DFT results

crystal, system, theory, remark, intrinsic forward barrier from the minimum immediately before the transition state [eV], reverse activation energy relative to the adjacent product-side local minimum [eV]
"scission of a ring bond in cyclo[C(CHC)CHCHCHCH]*, yielding CHCHCHCHCCHC*, on Rh(111)", -, non-spin-polarized r²SCAN+rVV10//rev-vdW-DF2 in VASP, the same calculation in rev-vdW-DF2 missed its lab check; these minima needn't be the lowest, 1.163, 0.954
reaction Ru(dmpd)* → Ru(CH3C(CH)CHC(CH2)CH3)* + H* on Ru(10-15), "dmpd: 2,4-dimethylpentadienyl", non-spin-polarized r²SCAN+rVV10//rev-vdW-DF2 in VASP, the same calculation in rev-vdW-DF2 missed its lab check; these minima needn't be the lowest, 0.306, 0.690